First-principles data

When boron at a substitutional site complexed with sulfur at a substitutional site in cubic carbon (C) (Fd-3m) (charge +1, atom: S with 3 C at 1.70 Å and 1 B at 1.72 Å, part of the defect) is calculated with HSE06 ΔSCF on r²SCAN geometries (remark: such values missed their lab check, which had only other elements; one k-point can split like atoms by about 0.3 eV), the S 2p core-level binding energy shift relative to substitutional S on the C site in charge state +2 is -1.87 eV.

We ran PBEsol ΔSCF on r²SCAN geometries on beryllium replacing gallium complexed with sulfur replacing nitrogen in gallium mononitride (GaN) (charge 0, atom: S with 1 Be at 2.14 Å and 3 Ga at 2.24 to 2.25 Å, part of the defect) (remark: such values missed their lab check, which had only other elements) and found that its S 2p core-level binding energy shift relative to substitutional S on the N site in charge state +1 is -0.70 eV.

We ran r²SCAN ΔSCF on sulfur replacing nitrogen complexed with a nitrogen monovacancy in aluminium nitride (AlN) (charge -2, atom: S with 4 Al at 2.20 to 2.34 Å, part of the defect) (remark: such values missed their lab check, which had only other elements) and found that its S 2p core-level binding energy shift relative to substitutional S on the N site in charge state +1 is -1.79 eV, its initial-state term of ΔEB(S 2p) (reference: S on the N site, defect charge +1) is -1.54 eV and its core-hole screening contribution to the S 2p binding-energy shift with respect to substitutional S_N with charge +1 is -0.25 eV.

When N on S's site in zinc-blende ZnS (F-43m) (charge -1, atom: S with 4 Zn at 2.32 to 2.42 Å, 3.7 Å from the defect) is calculated with HSE06 ΔSCF on r²SCAN geometries (remark: such values missed their lab check, which had only other elements), the S 2p core-level shift relative to the perfect crystal is -0.48 eV.

We ran r²SCAN ΔSCF on In on Hf's site next to S on O's site in monoclinic HfO2 (P21/c) (charge +1, on the O site with 3 Hf at 2.04 to 2.14 Å, atom: S with 1 O at 1.71 Å, 1 In at 2.42 Å and 4 Hf at 2.51 to 3.32 Å, part of the defect) (remark: such values missed their lab check, which had only other elements) and found that its S 2p core-level binding energy shift relative to substitutional S on the O site in charge state 0 is 2.89 eV, its initial-state term of ΔEB(S 2p) (reference: S on the O site, defect charge 0) is 2.88 eV and its core-hole screening contribution to the S 2p binding-energy shift with respect to substitutional S_O with charge 0 is 0.01 eV.

When tungsten replacing molybdenum complexed with a sulfur monovacancy in 2H-moly disulfide (P6_3/mmc) (2H polytype, at the measured lattice, charge 0, atom: S with 1 W at 2.38 Å and 2 Mo at 2.41 to 2.42 Å, 2.4 Å from the defect) is calculated with r²SCAN ΔSCF (remark: such values missed their lab check, which had only other elements), the S 2p core-level shift relative to the perfect crystal is 0.11 eV, the S 2p initial-state CLS vs. defect-free bulk is 0.09 eV and the final-state term of the S 2p CLS (referenced to the defect-free bulk) is 0.02 eV.

We ran r²SCAN ΔSCF on niobium replacing tungsten complexed with a sulfur monovacancy in tungstenite (tungsten(IV) sulfide) (P6_3/mmc) (2H polytype, at the measured lattice, charge -1, atom: S with 2 W at 2.37 Å and 1 Nb at 2.42 Å, 2.4 Å from the defect) (remark: such values missed their lab check, which had only other elements) and found that its S 2p core-level shift relative to the perfect crystal is -0.85 eV, its S 2p initial-state CLS vs. defect-free bulk is -0.86 eV and its final-state term of the S 2p CLS (referenced to the defect-free bulk) is 0.01 eV.